Computed values

Task: estimate the rev-vdW-DF2 result for the reaction Co(CH3CH(CH3)NCHCNCH(CH3)CH3)* → Co* + CH3CH(CH3)NCHCNCH(CH3)CH3* on Co/Si-terminated CoSi(100) precovered with 12.8 Si per nm² (1.56 nm² cell) (remark: this method missed its lab check on clean surfaces' barriers; the surface itself rearranges; the layer rearranges into a higher form than its reference, and a lower one may exist; the path may rise further; only an estimate, as no saddle converged).
Answer: ETS − E(separately adsorbed products) 1.23 eV

Q: What does RPBE//rev-vdW-DF2 give for the reaction H2* → 2 H* on Ru(10-15) precovered with 2.4 Me-amd per nm² (1.69 nm² cell, Me-amd: N,N'-dimethylacetamidinate)?
A: The ETS − E(separately adsorbed products) is 1.41 eV.

Q: What does rev-vdW-DF2 give for the surface reaction SiH3Cl(ads) → SiH2Cl(ads) + H(ads) on NiSi(111) (Ni/Si termination, Ni precoverage 7.8 nm⁻²) (1.16 nm² cell) (remark: this method missed its lab check on clean surfaces' barriers; an adsorbed state may be short-lived; the saddle is mainly another motion than the bond's breaking)?
A: The ETS − E(separately adsorbed products) is 0.98 eV.

Q: What does optB88-vdW//rev-vdW-DF2 give for the reaction SiH3Cl* → SiH2Cl* + H* on Ru/Si-terminated CsCl-type RuSi(110) precovered with 2.1 tmm per nm² (0.97 nm² cell, tmm: trimethylenemethane) (remark: the same calculation in rev-vdW-DF2 missed its lab check on clean surfaces' barriers)?
A: The ETS − E(separately adsorbed products) is 0.46 eV and the transition-state energy relative to the gas-phase reactant is -1.32 eV.